tetragonal Li$_2$LaAs$_2$ (P4/nmm, #129); r2SCAN+rVV10; density: 5.20 g/cm³; energy above competing phases: 69 meV/atom; cohesive energy: 3.85 eV/atom; states at Fermi level: 0.12 per eV per atom
triclinic Ag$_3$Au$_5$Se$_4$ (P$\bar{1}$, #2); hybrid DFT (HSE06); calculated band gap: 1.6 eV
orthorhombic LiSr$_2$TlGe$_2$ (Pmc2$_1$, #26); DFT (PBE); net magnetic moment: 0.0 μB/atom
hexagonal ScVO$_3$ (P6$_3$mc, #186); r2SCAN+U+rVV10 (remark: the magnetic order is undecided); largest atomic moment: 1.48 μB; magnetisation: 0.42 T; lead of parallel spins over the best other order: 0.0 meV per magnetic atom
tetragonal TlHg$_4$F$_5$ (P4/nmm, #129); r2SCAN+rVV10; volume: 18 Å³/atom
trigonal TiOF$_2$ (P3$_1$21, #152); DFT (PBEsol); density: 3.06 g/cm³; vs measured: TiOF2 (cubic, Pm-3m): density = 3.09 g/cm³ (X-ray diffraction)
triclinic C$_{20}$Sb$_3$O$_2$F$_5$ (P1, #1); DFT (r2SCAN); formation energy: -0.7 eV/atom
triclinic Li$_2$CuRe$_3$O$_{12}$ (P$\bar{1}$, #2); DFT (r2SCAN); formation energy: -1.8 eV/atom
monoclinic K$_2$MnAuF$_8$ (C2/m, #12); r2SCAN+U+rVV10; density: 4.30 g/cm³; energy above competing phases: 38 meV/atom
monoclinic Mn$_2$V$_3$O$_8$ (Cm, #8); r2SCAN+U; density: 4.33 g/cm³
CaCdPb (P-62m); DFT (PBE); net magnetic moment: 0.0 μB/atom
rhombohedral LaY$_4$N$_5$ (R$\bar{3}$m, #166); DD-r2SCANH with spin-orbit coupling; calculated band gap: 1.0 eV
tetragonal CsLiMn$_2$As$_2$ (P4/nmm, #129), element: Mn; r2SCAN+U+V; mean U by linear response in r2SCAN: 4.95 eV; mean V to the ligands by linear response in r2SCAN: 0.16 eV
AsTeO4F (P4/n); r2SCAN+D4; formation energy: -1.4 eV/atom
orthorhombic Tm$_3$Ir (Pnma, #62); DFT (r2SCAN); volume: 25 Å³/atom
monoclinic PbSeS$_6$ (C2, #5); DFT (PBE); net magnetic moment: 0.0 μB/atom